compound & case & theory & H-N distance (bond that the reaction forms) [Å] & H-N Mayer bond order (bond that the reaction forms) \\
\hline
reactant complex of the gas-phase protolysis Ti(N(CH3)2)3Cp + CH3OH → Ti(N(CH3)2)2(CH3O)Cp + HN(CH3)2 & spin-zero state & ωB97X-D3(BJ) & 1.90 & 0.06 \\